orthorhombic Zr2Au3Al [Fmmm, no. 69] by DFT-r2SCAN → unscreened plasma energy of free electrons 4.72 eV, least unscreened plasma energy over polarisations 2.93 eV, lowest plasmon 13.25 eV, plasmonic quality −ε1/ε2 at 633 nm 0.27, sunlight absorbed by an opaque piece 39 %, daylight through a 10 nm film 22 %
monoclinic C11H15ClN4 [P21, no. 4] by r2SCAN+rVV10 shifted to the HSE06 gap → refractive index at long wavelengths 1.65, electronic permittivity 2.73, refractive index at 589 nm 1.67, birefringence at long wavelengths 0.046, birefringence at 589 nm 0.047, Abbe number 44
HfZrGe2Sb2 [P4mm] by DFT-r2SCAN → calculated band gap with spin-orbit coupling 0.00 eV
rhombohedral Ca3NiPt8 [R-3m, no. 166] by DFT-r2SCAN → absorption of a small sphere in water (400 to 700 nm) 19 μm²/μm³, absorption of a small sphere in water (700 to 1350 nm) 4.0 μm²/μm³
monoclinic Hf2ZrSe6 [C2/m, no. 12] by r2SCAN+rVV10 → nearest neighbours (Hf–Se) 2.67 Å, nearest neighbours (Zr–Se) 2.69 Å
Mg3Ni2PtIn3 [P-62m] by DFT-r2SCAN → unscreened plasma energy of free electrons 4.73 eV, least unscreened plasma energy over polarisations 4.32 eV, lowest plasmon 12.58 eV, plasmonic quality −ε1/ε2 at 633 nm 0.11, sunlight absorbed by an opaque piece 35 %, daylight through a 10 nm film 23 %
orthorhombic La2InTe [Pmmm, no. 47] by r2SCAN+rVV10 → calculated band gap with spin-orbit coupling 0.00 eV
tetragonal Tl2AgAsCl6 [I4/m, no. 87] by r2SCAN+rVV10 shifted to the HSE06 gap → calculated onset above band gap 0.96 eV, onset of direct absorption at 10 per μm 3.36 eV, direct absorption at 589 nm 0.00 per μm, efficiency of an ideal solar cell 0.5 μm thick by direct absorption 1.4 %
monoclinic K2SbB3O8 [P21/c, no. 14] by DFT-r2SCAN → shear modulus 37.8 GPa, Young's modulus 93.1 GPa, Poisson ratio 0.23, density 3.42 g/cm³, hydrostatic bulk modulus 53.4 GPa, universal anisotropy index 1.5
monoclinic AuGaTe [P21/c, no. 14] by r2SCAN+rVV10 → distance to the next valence band 0.85 eV
monoclinic Tl2Ag2NpSe4 [C2/m, no. 12], 237Np Mössbauer spectrum by r2SCAN+rVV10 → isomer shift against NpAl2 (Np) 3 mm/s
Sr2Nb5O9 [P4/mmm] by DFT-r2SCAN → elastic constant (C11) 434 GPa, elastic constant (C12) 95.9 GPa, elastic constant (C13) 98.6 GPa, elastic constant (C33) 338 GPa, elastic constant (C44) 80.5 GPa, elastic constant (C66) 104 GPa
orthorhombic FePd8In2 [Immm, no. 71] by DFT-r2SCAN → volume 16 Å³ per atom
monoclinic Li4PuO4 [C2/m, no. 12] by DFT-r2SCAN → distance to the next valence band of its spin 0.12 eV
C6H4F8N2P4 [P-1] by r2SCAN+rVV10 → calculated band gap 4.3 eV
CsRb2TlCl4 [P2/m] by DFT-HSE06 → calculated least direct gap 5.18 eV, calculated band gap with spin-orbit coupling 4.87 eV, calculated least direct gap with spin-orbit coupling 4.92 eV